Simulation summary

Sc2Ga2Te [R-3m] by r²SCAN → D(EF) 0.16 per eV per atom
tetragonal InIr4Ti3 [#123] by r²SCAN → D(EF) 0.47 per eV per atom